First-principles data

Q: What does r²SCAN+rVV10 give for the reaction Ta-O + HF → Ta-F + H-O of one molecule with one Ta-O bond in amorphous Ta2O5 (at one 2.01 Å bond picked for a low transition state, with the attacked Ta bonded to 5 O, and the leaving O to 3 Ta at angles of 100° and 141° to the bond, with the molecule beside it, before it reacts) (remark: a learned potential made the glass)?
A: The distance from the attacked Ta to the leaving O is 2.00 Å, the distance from the attacked Ta to the molecule's F is 2.38 Å, the distance from the molecule's F to the transferred H is 1.01 Å and the distance from the leaving O to the transferred H is 3.39 Å.